Computed values

Within RPBE, a (116)-oriented surface of Ca2Pt7GaP3 (No. 119) (remark: on (116), next to Ca and P) is found to have a barrier to splitting adsorbed O2 in RPBE of 0.276 eV and a transition-state energy for splitting O2 in RPBE of -0.78 eV.